Calculated properties

r2SCAN+rVV10 run on individual Pt adatom on Ru(0001) at +3% (tensile) in-plane biaxial strain finished: adatom–Ru bond length (shortest) at the lowest-barrier diffusion transition state = 2.55 Å, perpendicular height at the transition state for the most favourable hop, referenced to the clean surface's highest atom = 2.03 Å, atoms-in-molecules (AIM) charge at the saddle point of the minimum-barrier hop = -0.42 e, absolute Hirshfeld spin moment of the adatom at the saddle point of the easiest hop = 0.00 μB